{"formula": "wurtzite aluminium nitride", "case": "nearest-neighbor S_N–Va_N pair, charge +1, spin 1/2, about C1 symmetry, nucleus: Al with 2 N at 1.87 to 1.88 Å and 1 S at 2.27 Å, with the most spin", "xc": "DD-PBE0 on HSE06 geometries", "²⁷Al quadrupolar coupling constant [MHz]": 10.1, "spin density integrated over the atom's Voronoi cell [electrons]": 0.206}
{"formula": "alpha-Al2O3", "sg": "R-3c", "case": "Mo on Al's site, charge +1, spin 1, about C1 symmetry, nucleus: Al with 6 O at 1.85 to 1.97 Å, 3.29 Å from the atom with the most spin", "xc": "r2SCAN on HSE06 geometries", "²⁷Al quadrupolar coupling constant [MHz]": 2.04, "spin density integrated over the atom's Voronoi cell [electrons]": 0.005}